Calculated properties

compound  space group  system  method  remark  ionization energy [eV]
monoclinic ordered InTe$_{0.5}$Se$_{0.5}$  Cm, monoclinic  two-dimensional crystal, thickness of 2 layers  rev-vdW-DF2  doubtful  5.56
beta-Ge3N4  P63/m  (0001) surface, 6.2 Å film  revPBE+D3(BJ)  -  5.94